Computed values

At the MACE-MPA-0 (machine-learned potential) level, a sheet of VPtS2Se2 [C2/m] (1 layer) (remark: doubtful: it includes the strain energy of another functional's geometry) shows a formation energy of -0.5 eV per atom.